Calculated properties

formula	symmetry	system	functional	remark	result
GaInO4Zn	-	O primary knock-on atom (PKA), layered, Ga/Zn-ordered structure, axes b < a < c, bonded to 1 Ga and 3 In, 182-atom cell at 0 K, kicked along [1 -0.25 -0.31], 65° from pointing at a bonded neighbour, on a line that passes 0.7 Å from the O atom 4.5 Å ahead, one trajectory after a recoil of 13.1 eV	r²SCAN molecular dynamics	may be off, as a trajectory didn't conserve energy well	distance of the primary knock-on atom (PKA) from its initial position at 28.23 fs 2.65 angstrom; distance of the primary knock-on atom (PKA) from its initial position at 42.92 fs 3.17 angstrom; distance of the primary knock-on atom (PKA) from its initial position at 63.68 fs 3.59 angstrom; distance of the primary knock-on atom (PKA) from its initial position at 92.76 fs 3.77 angstrom; distance of the primary knock-on atom (PKA) from its initial position at 139.69 fs 3.74 angstrom; distance of the primary knock-on atom (PKA) from its initial position at 207.63 fs 3.70 angstrom
ordered PbZr0.5Ti0.5O3	No. 160	Cr at an interstitial site (Cr_i)	hybrid DFT (HSE06)	a lower state may be missing; less sure for a partly filled d or f shell; the host's gap is unsure; a less sure level; this method missed its lab check	(0/+) charge transition level above the VBM 3.42 eV; (0/+) charge transition level below the CBM 0.50 eV
As dangling bond (backed by one As, one Ga and one In) with added SH near the interface of Al2O3 on As-terminated In0.5Ga0.5As(001)	-	0.9 Å into the In0.5Ga0.5As from interface 1, the upper As-terminated (001) face of In0.5Ga0.5As against Al2O3	DFT (r2SCAN)	one site in one model; shallow levels aren't counted; a lower structure may be missing; the passivant also bonds to other atoms	charge state stable throughout the band gap of In0.5Ga0.5As 0.00 e
Si(100)-(2×1), with one OH and one H on each dimer, and every OH on the same side of the row	-	C atom (in a molecule with no bond to the surface; bonded to 2 N) of intact adsorbed 1,3-dimethylimidazol-2-ylidene, coverage 0.85 per nm²	r²SCAN ΔSCF on r²SCAN+rVV10 geometries	the surface is metastable, as it has a lower form; at best metastable, as a reacted form is lower; less sure, as electrons probably drifted into a level that the hole pulls down	E_B(C 1s) (adsorbate-free surface E_vac = 0, calibrated to one experimental line) 290.43 eV
fluorinated β-Ga2O3(010), θ(F) = 11.6 nm⁻²	-	ligand transfer F* + PCl3 → Cl* + PFCl2, which hands Cl to a top Ga atom (originally bonded to 3 F and 2 O), 1.37 nm² cell	ωB97M-V//r²SCAN+rVV10	not checked against measurements; the surface is metastable, as it has a lower form	ΔE of the deepest bound state found vs. the separated reactants -1.46 eV; reaction energy from the most strongly bound state found to the separated products 0.73 eV
amorphous Ga-Zn-O with Ga:Zn = 1:2	-	interstitial H (charge 0; as H on metal; nearest metals Zn at 1.7 Å, Zn at 1.9 Å, Zn at 2.9 Å, Zn at 3.0 Å and Ga at 3.1 Å)	hybrid DFT (HSE06)	not checked against measurements; a learned potential made the glass	−U/2 with U = E(q+1) + E(q−1) − 2E(q), positive if this form is never stable, counting only the hydride at -1 2.26 eV
the reaction Al(CH3CH(CH2)CH3)2(iPr-amd)* → Al(CH3CH(CH2)CH3)2* + iPr-amd* on Al/Cu-terminated θ-CuAl2(101)	-	iPr-amd: N,N'-diisopropylacetamidinate	r²SCAN+rVV10//rev-vdW-DF2	the same calculation in rev-vdW-DF2 missed its lab check; the surface itself rearranges	forward activation barrier from the adsorbed reactant 0.50 eV; E_TS − E(gas-phase reactant) -0.77 eV
hydroxylated hexagonal La2O3(0001), with 10.0 OH per nm²	-	O atom (in CHO2; bonded to C, and to 2 La of the surface; accepting an H bond from O) of the adsorbed product of the step OH* + HCOOH → O2CH* + H2O, coverage 0.83 per nm²	r²SCAN+rVV10	one of several forms of this termination; the surface is metastable, as it has a lower form; the product may have lower forms	O-C bond distance 1.27 angstrom; distance from O to the nearest surface La atom 2.68 angstrom; O-La bond length to surface (max) 2.76 angstrom; accepted H-bond length (H···acceptor, O donor) 2.20 angstrom; height h above the top non-H atom of the adsorbate-free slab 0.1 angstrom
an O vacancy near the interface of amorphous Al2O3 on bixbyite In2O3(001)	-	5.1 Å into the amorphous Al2O3 from interface 2, at a site bonded to 3 Al	TASK	one site in one model; one charge is only metastable; the same calculation in HSE06 missed its lab check	(+1/0) charge-transition level measured from the valence-band top of bixbyite In2O3 3.16 eV
cubic Y2O3	Ia-3	Mn on Y's site, on the Y site with 6 O neighbours at a mean 2.28 Å, net spin 4 μB at charge 0 and 5 μB at charge -1	HSE06 + one-dimensional multiphonon theory	the carrier changes its orbital on the way; the host also self-traps holes; from an extrapolated curve; other routes probably dominate; such values missed their lab check badly, and real capture can be far faster	direct multiphonon hole capture cross-section at 300 K, charge state -1 4.9e-17 cm²; direct multiphonon hole capture cross-section at 150 K, charge state -1 2.5e-17 cm²; direct multiphonon hole capture cross-section at 450 K, charge state -1 8.5e-17 cm²; hole capture coefficient C_p at 300 K by direct multiphonon capture, initial charge state -1 3.4e-10 cm³/s; thermal activation energy of σ_p near 300 K, hole capture by the defect in charge state -1 0.04 eV
SiH3SiHSiH3 on NiSi(111) (Ni/Si termination) precovered by N,N′-diisopropylacetamidinate at 1.3 per nm²	-	1.54 nm² cell, iPr-amd: N,N'-diisopropylacetamidinate	rev-vdW-DF2	an adsorbed state may be short-lived	Bader charge on the adsorbate (net) -0.15 e; ΔΦ_ads 0.23 eV; highest-frequency harmonic mode of the adsorbate 2160 cm⁻¹
reaction IrCp(CO)2* + O* → IrCp(CO)* + CO2* on Ir(100)	-	-	optB88-vdW//rev-vdW-DF2	the same calculation in rev-vdW-DF2 missed its lab check; an adsorbate's ring lies on the surface, and has nearly left its metal; the saddle is only one stage's, and another may be higher; DFT didn't follow the whole path	activation barrier with respect to the separately adsorbed reactants 2.04 eV
α-cristobalite SiO2(101) surface with 4.9 NH2/nm²	-	reaction N-H* + GaMe3 → N-GaMe2* + CH4 (first ligand exchange), 1.63 nm² cell	r²SCAN+rVV10	the surface is metastable, as it has a lower form	vacuum-referenced highest occupied level of the unreacted slab -5.93 eV; slab LUMO energy relative to vacuum before the reaction step -0.50 eV; change in the slab's outward dipole per supercell on going from the initial surface to the saddle point -0.25 e Å
reaction 12 HfCpCl3(g) + 4 NH3(g) → Hf3N4(s) + 9 HfCl4(g) + 12 CpH(g)	-	-	r²SCAN+rVV10//rev-vdW-DF2	this method missed its lab check, putting depositions too far uphill	reaction energy (electronic) 9.67 eV; thermodynamic driving force as ΔG of reaction at 200 °C, each gas at 1 bar 5.49 eV; thermodynamic driving force as ΔG of reaction at 300 °C, each gas at 1 bar 4.80 eV; thermodynamic driving force as ΔG of reaction at 400 °C, each gas at 1 bar 4.15 eV
SiHI2 adsorbed at 2.9 PF3 nm⁻² precoverage on the Ni-terminated δ-Ni2Si(100) surface (axes b<a<c)	-	1.05 nm² cell	rev-vdW-DF2	the layer rearranges into a higher form than its reference, and a lower one may exist	Bader charge on the adsorbate (net) 0.23 e; ΔΦ_ads -0.34 eV; highest-frequency harmonic mode of the adsorbate 2112 cm⁻¹
aqueous conversion of [Mn(C4H5O6)(H2O)4]⁺ (octahedral, sextet, ligand bound by 1 alcohol OH and 1 carboxyl O, protonated at alcohol O, carboxyl O and coordinated alcohol O) to [Mn(C4H5O6)(H2O)5]⁺ (octahedral, sextet, ligand bound by 1 carboxyl O, protonated at alcohol O ×2 and carboxyl O)	-	balanced by liquid water; ligand, in any protonation state: L-tartrate	ωB97M-V/SMD//B3LYP-D4 with 12 explicit outer waters and a learned potential's vibrations	not checked against measurements; unsure by about 10 kJ/mol	ΔG⦵ at 25 °C 19.0 kJ mol⁻¹
m-HfO2	-	Sn-Sn pair (SnHf–SnHf), charge +1, spin 1/2, about C1 symmetry, nucleus: O with 3 Hf at 2.04 to 2.19 Å, 2.65 Å from the atom with the most spin	DD-PBE0 on HSE06 geometries	-	a_iso(¹⁷O) -14.0 MHz; axial component of the ¹⁷O hyperfine tensor, (A∥ − A_iso)/2 -15.4 MHz; C_Q(¹⁷O) -1.99 MHz; net unpaired spin inside the atomic Voronoi polyhedron 0.090 electrons
a-In–Ga–Zn–O with cation ratio In:Ga:Zn = 1:1:2	-	Ga atom (neighbours O at 1.83, 1.83, 1.83 and 1.93 Å; nearest metal Ga at 2.90 Å; 2.41 Å from the defect) at interstitial H (charge +1; as a hydroxyl; nearest metals Ga at 2.4 Å, Zn at 2.5 Å, Ga at 2.7 Å, Zn at 2.8 Å and In at 2.9 Å)	LAK ΔSCF on r²SCAN geometries	not checked against measurements; a learned potential made the glass; without the cell's charged background, about 0.2 eV higher per unit of positive charge	Ga 2p core-level shift (CLS) from the mean Ga binding energy in the pristine film 0.58 eV
zinc-blende GaAs	F-43m	As on Ga's site next to interstitial H, net spin 0 μB at charge +1 and 1 μB at charge 0, in a metastable form at charge +1	HISS	one charge is never the lowest (negative U); such barriers missed their lab check, and real ones can be far lower	E_b (Marcus), electron capture, q = +1 0.99 eV; classical hole capture barrier at charge 0 from the configuration coordinate diagram 1.07 eV; Marcus barrier for hole capture in charge state 0 0.73 eV
CdTe	-	Ru on the Cd site (RuCd), net spin 4 μB at charge 0 and 3 μB at charge -1	DFT (r2SCAN)	such values missed their lab check	Franck–Condon relaxation energy in charge state 0 after a vertical transition from charge state -1 0.12 eV; Huang–Rhys factor on the q = 0 potential energy surface, starting from the q = -1 structure 9.0; effective vibrational quantum ħΩ at charge 0 along the generalized coordinate Q between charge states 0 and -1 12 meV; Franck–Condon relaxation energy in charge state -1 after a vertical transition from charge state 0 0.13 eV; Huang–Rhys factor on the q = -1 potential energy surface, starting from the q = 0 structure 8.9; effective vibrational quantum ħΩ at charge -1 along the generalized coordinate Q between charge states 0 and -1 12 meV
the gas-phase reaction MoCp2 + Si(OH)2(OSiH3)2 → MoH(OSi(OH)(OSiH3)2)Cp2	-	second reactant: a molecular model of a geminal silanol; surface modeled: silica	ωB97M-V//ωB97X-D3(BJ)	not checked against measurements	activation enthalpy ΔH‡ at 298 K for the triplet pathway from isolated reactants 75.5 kJ mol⁻¹
V_N defect in the interface region of SiO2 on GaN(1-100)	-	0.5 Å into the GaN from interface 1, at a site bonded to 3 Ga + 1 Si	hybrid DFT (HSE06)	one site in one model; one charge is only metastable; this method missed its lab check	energy of the -1/-2 transition level relative to the valence-band edge of GaN 4.13 eV; trap level (-1/-2) below E_C of GaN -0.92 eV; defect level (-1/-2) above E_V of a-SiO2 5.03 eV; E_C − E_t (-1/-2, a-SiO2) 2.45 eV; energy of the -2/-3 transition level relative to the valence-band edge of GaN 4.66 eV; trap level (-2/-3) below E_C of GaN -1.45 eV
a-In–Ga–Zn–O with cation ratio In:Ga:Zn = 10:1:1	-	Ga atom (bonded to 4 O; 3.82 Å from the defect) at an O vacancy holding one H (charge +1; as H on metal; the missing O was bonded to 2 In and 1 Ga; nearest metals Ga at 2.0 Å, In at 2.3 Å, In at 2.7 Å, Zn at 3.7 Å and Ga at 3.8 Å)	DFT (r2SCAN)	such values missed their lab check; a learned potential made the glass	⁷¹Ga C_Q 15.3 MHz; η_Q 0.13
aqueous reaction H3PO4 + Y(OH)2(OYF2(H2O))(H2O) → YF2(OP(O)(OH)2)(H2O) + Y(OH)3(H2O)	-	undissociated molecules at 1 mol/L in pure water, no explicit solvent	ωB97M-V/C-PCM//B3LYP-D4	checked against only a few measurements	ΔG_rxn at 25 °C -8.0 kJ mol⁻¹